First-principles data

Task: estimate the r2SCAN ΔSCF on r2SCAN+rVV10 geometries result for an O atom (in HO2; bonded to H and O, and to Hf of the surface; donating an H bond to O) of reacted H2O2 (split into HO2 (on Hf) and H (on O)) on bare monoclinic-phase HfO2 (001) substrate (θ = 0.95 nm⁻²) (remark: not checked against measurements; the surface is metastable, as it has a lower form; other products may be lower; less sure, as electrons probably drifted into a level that the hole pulls down).
Answer: core-level O 1s binding-energy shift (relative to O bonded to H and O in gaseous H2O2) -1.71 eV and final-state (screening) part of the O 1s shift (relative to O bonded to H and O in gaseous H2O2) -2.90 eV

Q: What does r2SCAN meta-GGA give for an O atom (bonded to 3 Ga; 3.24 Å from the defect) at an O vacancy holding two H (charge +2; as one H on metal and a hydroxyl; the missing O was bonded to 3 Ga; nearest metals Ga at 1.7 Å, Ga at 2.1 Å, Ga at 2.9 Å, Ga at 3.3 Å and Ga at 3.4 Å) in amorphous Ga2O3 (a-Ga2O3) (remark: not checked against measurements; a learned potential made the glass; without the cell's charged background, about 0.2 eV higher per unit of positive charge; with the core hole its sign may differ)?
A: The initial-state O 1s binding-energy shift (relative to its element's mean in the defect-free film) is 0.33 eV and the initial-state O 1s binding-energy shift (relative to the same atom without the defect) is 0.07 eV.

Task: estimate the r2SCAN ΔSCF result for a metal with a share of the trapped electrons at an O vacancy (charge 0) in amorphous ternary oxide containing indium and zinc in a mole ratio of 2 to 1 (remark: not checked against measurements; a learned potential made the glass; some sites may ionize in a larger cell; some sites aren't minima in HSE06; some sites include a lasting rearrangement of the glass).
Answer: core-level In 3d binding-energy shift (relative to its element's mean in the defect-free film, mean over 34 sites where that is In) -0.30 eV, core-level In 3d binding-energy shift (relative to its element's mean in the defect-free film, lowest of 34 sites where that is In) -0.94 eV, core-level In 3d binding-energy shift (relative to its element's mean in the defect-free film, highest of 34 sites where that is In) 0.23 eV, scatter (1σ) of the core-level In 3d binding-energy shift (over 34 sites where that is In) 0.28 eV, core-level In 3d binding-energy shift (relative to its element's mean in the defect-free film, mean over the 9 sites where it's bonded to 3 O) -0.21 eV and core-level In 3d binding-energy shift (relative to its element's mean in the defect-free film, mean over the 22 sites where it's bonded to 4 O) -0.33 eV

Q: What does rev-vdW-DF2 give for the reaction Rh(EtCp)(cod)* → Rh(cyclo[CCH2CH2CHCHCH2CH2CH])(EtCp)* + H* on Rh(211) precovered with 1.1 (EtCp) per nm² (1.78 nm² cell, cod: 1,5-cyclooctadiene) (remark: this method missed its lab check on clean surfaces' barriers; DFT didn't follow the whole path)?
A: The energy of the transition state relative to the gas-phase reactant is -2.27 eV.